crystal & symmetry & method & result \\
\hline
Hf$_3$Ru$_4$Sb & R-3m, no. 166 & r2SCAN meta-GGA & nearest neighbours (Hf–Ru) 2.75 Å; nearest neighbours (Ru–Sb) 2.81 Å \\
Y$_2$NiGe$_6$ & Cmmm, no. 65 & r2SCAN meta-GGA & colour CIELAB (L*) 80; colour CIELAB (a*) 0.00; colour CIELAB (b*) 6; colour CIELAB (C*) 6 \\
BaBe$_2$(BO$_3$)$_2$ & C2/c, no. 15 & HSE06 hybrid DFT & calculated band gap 7.44 eV \\
C$_{11}$H$_{14}$N$_2$O$_7$S & P2$_1$, no. 4 & r²SCAN+rVV10 & distance to the next valence band 0.00 eV \\
NiIrCuSn & F-43m, no. 216 & r2SCAN meta-GGA & electrons per atom (filled shells, Sn 5s) 1.4; band centre from the Fermi level (filled shells, Sn 5s) -9.07 eV; electrons per atom (filled shells, Sn 5p) 2.9; band centre from the Fermi level (filled shells, Sn 5p) -4.79 eV \\
Sc$_4$Ni$_2$Ir & R-3m, no. 166 & r2SCAN meta-GGA & states at the Fermi level per eV per atom of its element (Sc 3d) 0.37; states at the Fermi level per eV per atom of its element (Ni 3d) 0.20; states at the Fermi level per eV per atom of its element (Ir 5d) 0.083 \\
Sc$_4$MgZnAl$_2$ & R-3m, no. 166 & r2SCAN meta-GGA & states at the Fermi level 0.63 per eV per atom \\
LaScPd & P4/nmm, no. 129 & r2SCAN meta-GGA & absorption of a small sphere in water (400 to 700 nm) 21 μm²/μm³; absorption of a small sphere in water (700 to 1350 nm) 5.6 μm²/μm³ \\
Ca$_2$CoNi$_2$ & Immm, no. 71 & r2SCAN meta-GGA & formation energy -0.02 eV/atom \\
BaLaIrO$_6$ & P312, no. 149 & r2SCAN meta-GGA & mean Bader charge (Ba) 1.68 e; mean Bader charge (La) 2.16 e; mean Bader charge (Ir) 2.42 e; mean Bader charge (O) -1.04 e \\
MnSb$_2$F$_8$ & C2/m, no. 12 & r²SCAN+U+rVV10 & formation energy -2.60 eV/atom \\
BaCo2B2 & I4/mmm & r2SCAN meta-GGA & plasma frequency 3.06 eV; rms Fermi velocity 3.96 ×10⁵ m/s; resistivity times mean free path 21.9 ×10⁻¹⁶ Ω m²; lowest plasma frequency 2.57 eV; highest plasma frequency 3.28 eV; resistivity times mean free path along best axis 18.6 ×10⁻¹⁶ Ω m² \\
huntite (CaMg$_3$(CO$_3$)$_4$) & - & r²SCAN shifted to the HSE06 gap & onset of direct absorption at 1 per μm 7.26 eV; calculated onset above band gap 0.23 eV; onset of direct absorption at 10 per μm 8.18 eV; direct absorption at 589 nm 0.00 per μm; efficiency of an ideal solar cell 0.5 μm thick by direct absorption 0.0 % \\
Fe$_3$GeTe$_2$ & P6$_3$/mmc, no. 194 & r²SCAN+rVV10 & elastic constant (C11) 150 GPa; elastic constant (C12) 86.1 GPa; elastic constant (C13) 11.8 GPa; elastic constant (C33) 50.6 GPa; elastic constant (C44) 11.8 GPa \\
Zr2AsP & R3m & r2SCAN meta-GGA & mean Bader charge (Zr) 1.66 e; mean Bader charge (As) -1.46 e; mean Bader charge (P) -1.85 e \\
NiMn$_5$O$_4$(BO$_3$)$_2$ & Pmc2$_1$, no. 26 & r²SCAN+U shifted to the HSE06 gap & refractive index at long wavelengths 2.29; electronic permittivity 5.24; refractive index at 589 nm 2.78; birefringence at long wavelengths 0.449; birefringence at 589 nm 1.905; onset of direct absorption at 1 per μm 1.68 eV \\